DFT results

1. Sc$_3$Hf$_2$Ga$_3$ in P6$_3$/mcm, no. 193, non-spin-polarized: r²SCAN D$_{calc}$ 7.11 g/cm³, E$_{coh}$ per atom 4.70 eV/atom, N(E$_F$) 0.868 per eV per atom
2. Co$_3$IrGe$_3$Sb$_6$Se$_3$ in R3, no. 146: r2SCAN+rVV10 magnetization M 0.00 μB per atom
3. Ga$_2$SeS in P6$_3$mc, no. 186: HSE06+D3 calculated band gap 1.92 eV
4. Pt$_5$Zn$_2$ in Ibam, no. 72: r²SCAN D$_{calc}$ 17.33 g/cm³, E$_{coh}$ per atom 4.75 eV/atom, N(E$_F$) 0.628 per eV per atom
5. NaBa$_4$Cu$_3$S$_4$F$_4$ in P-42m, no. 111: HSE06 calculated E$_{gap}$ with SO coupling 3.03 eV, D$_{calc}$ 5.03 g/cm³, E$_{hull}$ (compound itself excluded from the hull) 31 meV per atom
6. BaSrZrNbO$_6$ in P-3, no. 147: r²SCAN average volume per atom 14.7 A^3/atom
7. BiSb$_4$Te$_2$ in C2/m, no. 12: r2SCAN+D4 D$_{calc}$ 7.03 g/cm³, E$_{hull}$ (compound itself excluded from the hull) 36 meV per atom, N(E$_F$) 0.34 per eV per atom
8. Nb$_3$Rh in P4/mmm, no. 123: r²SCAN G-modulus 59 GPa, E 162 GPa
9. Hg$_3$Ga$_2$S$_6$ in P2$_1$, no. 4: r²SCAN heat of formation -0.49 eV/atom
10. YGaSn$_2$ in Cmcm, no. 63, (041) surface plane: r²SCAN specific surface energy 0.73 J/m2
11. V$_3$Rh$_2$B$_4$ in Immm, no. 71, (010) surface plane: RPBE (remark: on (010), next to Rh) DFT-RPBE CO$_2$ dissociation barrier starting from the gas-phase molecule 0.69 eV, RPBE transition-state energy for CO$_2$ dissociation 0.69 eV, DFT-RPBE energy of side-by-side CO$_2$ dissociation products 0.06 eV
12. Na$_3$Zn$_4$InF$_{12}$ in R3, no. 146: r2SCAN+rVV10 magnetization M 0.00 μB per atom
13. hexagonal perovskite barium nickelate: r2SCAN+U calculated direct band gap 2.00 eV
14. Cs8PdI6 in P4/mmm, No. 123, (100) surface plane: r2SCAN+rVV10 (remark: may be polar) specific surface energy 0.21 J/m2
15. CoNi$_9$ in Cmcm, no. 63, (010) surface plane: r²SCAN r2SCAN-calculated adsorption energy E$_{ads}$ for OH -0.72 eV
16. NaMg$_2$AlB$_4$ in P6$_3$/mmc, no. 194, face: (0 0 1): r2SCAN, with faces that a learned potential relaxed and DFT didn't energy of formation of a 5 nm nanocrystal based on surface slabs optimised with an ML potential instead of DFT 0.051 eV/atom
17. VGaGe in Fdd2, no. 43: r²SCAN maximum on-site magnetic moment 1.06 Bohr magnetons, J$_s$ 0.00 T, magnitude of the spin polarisation P at the Fermi energy 0.00 %, energy change from FM to the most stable non-FM ordering -18 meV per magnetic atom
18. Y2CuSi in R3m: r2SCAN+rVV10 magnetization M 0.02 μB per atom
19. SrSb3S3Br5 in P1: r2SCAN+rVV10 magnetization M 0.00 μB per atom
20. La$_9$O$_9$(O$_3$)(O$_2$)$_4$ in Cm, no. 8: r²SCAN magnetization M 0.00 μB per atom
21. GdO in P-3m1, no. 164, (0001) surface plane: r2SCAN+rVV10 specific surface energy 0.95 J/m2
22. Sc$_2$Te$_2$Se in Fddd, no. 70: HSE06 calculated direct band gap 0.93 eV, calculated E$_{gap}$ with SO coupling 0.55 eV
23. Ti$_3$GeSiN$_6$ in P2$_1$/m, no. 11, (001) surface plane: r²SCAN vacuum work function 5.11 eV
24. AgCuReCl6 in R3: r2SCAN+rVV10 magnetization M 0.00 μB per atom